Calculated properties

When the gas-phase reaction ZnMe(NEtMe) → ZnMe(NHMe) + C2H4 is calculated with transition-state theory on PBE0-D3(BJ) (remark: not checked against measurements), the log10 of the first-order rate coefficient at the high-pressure limit, in s⁻¹, at 200 °C is -15.3, the log10 of the first-order rate coefficient at the high-pressure limit, in s⁻¹, at 300 °C is -10.2 and the log10 of the first-order rate coefficient at the high-pressure limit, in s⁻¹, at 400 °C is -6.7. When the reaction Mo(cht)(CO)2* + H2 → MoH(CO)2(cht·H)* on amorphous Al2O3 with 7.2 OH per nm², carrying the product of Mo(cht)(CO)3 → Mo(cht)(CO)2* + CO (supercell area 1.11 nm², p_gas = 10 Pa) is calculated with transition-state theory on HSE06-D3(BJ)//r2SCAN+rVV10 (remark: not checked against measurements; a higher saddle may lie on the way; one patch of a glass that a learned potential made; the product can fall back, so it assumes a further step that takes 1 s; the slab has a lower form; with estimated vibrations), the log10 of the net rate per site in s⁻¹ at 150 °C, ignoring competing reactions is -16.0, the log10 of the net rate per site in s⁻¹ at 250 °C, ignoring competing reactions is -14.9, the log10 of the net rate per site in s⁻¹ at 350 °C, ignoring competing reactions is -14.2 and the log10 of the net rate per site in s⁻¹ at 450 °C, ignoring competing reactions is -13.6. We ran ωB97M-V on a saddle from the learned potential OrbMol-v2 on the formation of In(N(CH3)2)F2 and SiH3F from InF3 and SiH3N(CH3)2 by gas-phase ligand exchange (remark: not checked against measurements; DFT didn't confirm this saddle) and found that its relative electronic energy ΔE of the singlet TS (separated reactants as zero) is -99.0 kJ mol⁻¹. We ran HSE06-D3(BJ)//r2SCAN+rVV10 with a CCSD(T) cluster correction on the etch step (*Si)3Si(CH3) + HF(g) → (*Si)3SiF + CH4(g) (HF replacing CH3) on slab of Si(111) in which every first-layer atom is bonded to one CH3 (A_cell = 1.15 nm²) (remark: r2SCAN+rVV10 missed its lab check on barriers) and found that its activation barrier relative to the adsorbed reactants is 2.32 eV, its TS energy relative to isolated reactants is 2.21 eV and its E(TS) − E(adsorbed products) is 3.66 eV. We ran RPBE ΔSCF on r2SCAN+rVV10 geometries on a Cl atom (bonded to Si; one of 2 alike) of intact adsorbed Si2Cl6 on clean Rh(111) surface (coverage 1.01 × 10¹⁴ cm⁻²) (remark: its lab check passed, but had no case like this; at best metastable, as a reacted form is lower; a charge-transfer final state, so the main line may lie higher) and found that its binding energy E_b of the chlorine 2p3/2 level with respect to the Fermi energy after calibration to one experimental line is 199.71 eV. We ran LAK on TaNi2Te3 (P21/m) (after r2SCAN structural relaxation, unit cell with b < a < c) (remark: without dispersion, so weakly bound layers or chains may lie too far apart) and found that its average Fermi velocity is 3.39 ×10⁵ m/s. We ran HSE06 on amorphous InGaZnO4 of low density (4.75 g/cm³) (remark: a learned potential made the glass) and found that its atomic contribution of In to the valence-band edge state is 2 %, its atomic contribution of Ga to the valence-band edge state is 1 %, its atomic contribution of Zn to the valence-band edge state is 12 % and its atomic contribution of O to the valence-band edge state is 84 %. We ran r²SCAN on the N-doped Σ3 (111)[1-10] coherent twin grain boundary of fcc Cu (solute coverage 1.51 atoms/nm²) (remark: this method missed its lab check) and found that its strongest-binding-site segregation energy, relative to the most stable site in bulk Cu (negative if bound) is -0.09 eV. We ran LDA on polar orthorhombic (Pca21) HfO2 with Ca on 3.12% of the cation sites and compensating vacancies on 1.56% of the O sites ((111) film at -1% biaxial strain, one quasi-random Hf31CaO63 cell, uniform polarization reversal with the polar and spacer layers swapping roles) (remark: the same calculation in r2SCAN+rVV10 missed its lab check; real films switch at far lower fields) and found that its intrinsic E_c from the steepest slope of the path (forward) is 13.9 MV/cm and its E_c (intrinsic, max. path slope, backward) is 12.4 MV/cm. When the reaction Si-N + HBr → Si-Br + H-N of one molecule with one Si-N bond in hydrogenated amorphous silicon carbonitride (a-SiCN:H, 39 at.% H, Si36N22C28H54 cell) (single representative site, d(Si–N) = 1.77 Å, attacked Si coordination: 3 N + 1 C, leaving N coordination: 3 Si, ∠Si–N–Si = 118° and 122° to the breaking bond) is calculated with transition-state theory on r2SCAN+rVV10 (remark: not checked against measurements; the glass is a bond-switching model; may be several orders of magnitude too high; the highest of 2 saddles; rough, as the saddle's unstable mode wasn't resolved; no tunnelling or back reaction), the common logarithm of the rate per bond in s⁻¹ at sorption equilibrium with 1 bar of gas at 25 °C is -1.7. We ran r2SCAN-D4/SMD//B3LYP-D4 with no outer waters on [Ga(H2O)6]3+ + Br- = [GaBr(H2O)5]2+ + H2O (aqueous) (remark: the same calculation in ωB97M-V/SMD missed its lab check; the method's mean absolute error on like measurements is 8.8 log units) and found that its binding constant expressed as log10 K at 25 °C is 8.5. We ran B3LYP-D4/C-PCM on the third transition state in the aqueous cleavage of the Si-O bond of Si(OH)2F-OSi(OH)3 (a cluster model of SiO2) by water (helped by NH4⁺) (3 further explicit waters, etchant at 1 mol/L, associative path; at this point: H transfer) and found that its distance between the central Si and the leaving O is 1.880 angstrom and its magnitude of the unstable-mode frequency is 564 cm⁻¹. We ran B2GP-PLYP-D3(BJ)//ωB97X-D3(BJ) on electron-impact ion-pair formation from gas-phase ScCl2Br giving ScCl2⁺ and Br⁻ (remark: not checked against measurements) and found that its thermochemical threshold at 0 K is 8.45 eV. We ran ωB97M-V//ωB97X-D3(BJ) on electron-impact ion-pair formation from gas-phase RuBr(CO)3 giving Ru(CO)3⁺ and Br⁻ (remark: not checked against measurements) and found that its thermochemical threshold at 0 K is 7.04 eV. We ran B2GP-PLYP-D3(BJ)//ωB97X-D3(BJ) on the gas-phase electron-impact dissociative ionization HfCl(OH) + e⁻ → OH⁺ + HfCl + 2e⁻ (remark: not checked against measurements; the spin-orbit correction may lower a closed shell slightly too much; spin-contaminated) and found that its thermochemical threshold at 0 K is 18.77 eV. We ran PBE0-D3(BJ) on r2SCAN+rVV10 geometries on the reaction Hf-O + HF → Hf-F + H-O of one molecule with one Hf-O bond in HfO2 glass (for one 2.08 Å Hf–O bond chosen for its low-energy transition state, attacked Hf coordinated by 6 O, leaving O by 3 Hf, Hf–O–Hf angles 106° and 147° to that bond) (remark: a learned potential made the glass) and found that its calculated E_g(Γ) before the molecule arrives is 6.44 eV. We ran DD-PBE0 on H_i in a-In-Ga-Zn-O (In:Ga:Zn = 5:1:3) (remark: a learned potential made the glass; not checked against measurements) and found that its std. dev. over sites of the lowest single-hop barrier for the proton to move to another O, charge +1 is 0.26 eV. When a free-standing 1.11 nm thick (0001) film of MoP (P-6m2) (7 atomic layers, both faces Mo-terminated, with 5.5 F atoms/nm² adsorbed in an ordered layer on the top face) is calculated with r²SCAN (remark: not checked against measurements; magnetic here, unlike the bulk, perhaps spuriously), the energy of adsorption per fluorine atom from 1/2 F2, negative when bound, neglecting zero-point vibrations is -4.29 eV. When a contact between Al-terminated and Al2-terminated (110) faces of theta-phase CuAl2 with 14.7 oxygen atoms per square nanometer in between (stack given from the bottom upwards, close-packed rows aligned) is calculated with r²SCAN (remark: this method missed its lab check; an idealized interface; the parted faces rebuild; a lower structure may exist), the minimum work of separation is 1.54 J m-2. When a tungsten dopant on an antimony site (W_Sb) in rhombohedral Sb2Te3 is calculated with DD-RSH-CAM, the d_NN(W–Te) at q = 0 is 2.80 angstrom and the W displacement from the ideal lattice site, charge state 0 is 0.24 angstrom. We ran PBEsol ΔSCF on r2SCAN+rVV10 geometries on a Si atom (in SiH; bonded to H, and to 2 Ru of the surface) of reacted SiH3 (split into SiH (on Ru) and 2 × H (on Ru)) on clean RuAl(110) surface (coverage 1.00 × 10¹⁴ cm⁻²) (remark: not checked against measurements; other products may be lower) and found that its E_B(Si 2p3/2) + Φ(adsorbate-free surface) − E_B(Si 2p3/2 of Si bonded to 4 H in gas-phase SiH4) is -2.94 eV. We ran optB88-vdW//r2SCAN+rVV10 on the reaction HfCl4 → HfCl3* + Cl* at a full inhibitor layer of pyridine (bound by pyridine → C5H4N* + ½ H2; 4.6 per nm²), less one molecule per cell, on clean Mo(110) surface (in-plane cell area 1.54 nm²) (remark: not checked against measurements; the inhibitors move aside, over an unknown barrier) and found that its reaction energy from the separated reactants to the adsorbed products is -0.96 eV. When SiBrCl3(ads) → SiCl3(ads) + Br(ads) on TiSi(210) (Si termination, b < c < a setting) is calculated with harmonic transition-state theory on r2SCAN+rVV10//rev-vdW-DF2 (remark: the same calculation in rev-vdW-DF2 missed its lab check on barriers), the log₁₀ of the forward rate constant k_f (s⁻¹) at 200 °C is 8.8, the log₁₀ of the forward rate constant k_f (s⁻¹) at 300 °C is 9.5, the log₁₀ of the forward rate constant k_f (s⁻¹) at 400 °C is 9.9, the log10 of the reverse reaction rate per site in s⁻¹ at unit coverages and 300 °C is -5.0 and the log10 of the reaction probability per gas-surface collision at 300 °C is -1.6. We ran ωB97M(2)//PBE0-D3(BJ) on the gas-phase reaction CoEt(CO)4 → Co(CO)4 + Et (remark: far from the other functionals) and found that its reaction enthalpy for bond cleavage at 298 K is 229.0 kJ mol⁻¹.